Simulation summary

Within HSE06 on r²SCAN+rVV10 geometries, wurtzite GaN with Lu on 33.3% of the cation sites ((0001) film at -3% biaxial strain, one quasi-random Ga32Lu16N48 cell) (remark: this method missed its lab check) is found to have a calculated VBM–CBM gap (counting any defect levels) of 3.40 eV.

the product complex for the gas-phase protonolysis reaction TiCl₄ + N₂H₄ → Ti(NH₂NH)Cl₃ + HCl (total electron spin 0) was studied in r²SCAN-D4//ωB97X-D3(BJ) (remark: not checked against measurements), where its enthalpy at 298 K with respect to the infinitely separated reactants equals -14.5 kJ/mol.

The band of the antisymmetric deformation of SiH3 bonded to Si (2 modes per cell) at the reacting site after the step Si2H6(g) → Si2H5* + H* (at the two atoms of one dimer (bare Si and bare Si)) on H/Si(001)-(2×1) (fully covered apart from the reacting sites) (in-plane cell area of 2.4 nm²) was studied in PBEsol (remark: the product may have lower forms), where its intensity-weighted mean harmonic frequency equals 882 cm⁻¹.

Within RPBE//rev-vdW-DF2, the reaction N(CH3)2* → CH3NCH2* + H* on Si-terminated ZrSi2(021) (axes c < a < b) is found to have an intrinsic activation energy of the surface step, from the adsorbed reactant of 1.42 eV.